| Compound | Symmetry | Functional | Result |
|---|---|---|---|
| Sc2Pt4GaAl | P4/mmm | r2SCAN | field gradient Vzz (Ga) 0.28 ×10²¹ V/m²; field gradient's asymmetry (Ga) 0.00; quadrupole coupling size (Ga) 1.15 MHz; highest NQR line (Ga) 0.574 MHz; field gradient Vzz (Al) 0.02 ×10²¹ V/m² |
| PdRbTe | #12 | r2SCAN+rVV10 | field gradient Vzz (Rb) -2.55 ×10²¹ V/m²; field gradient's asymmetry (Rb) 0.23; quadrupole coupling size (Rb) 8.23 MHz; highest NQR line (Rb) 4.15 MHz; field gradient Vzz (Pd) 4.35 ×10²¹ V/m²; field gradient's asymmetry (Pd) 0.98 |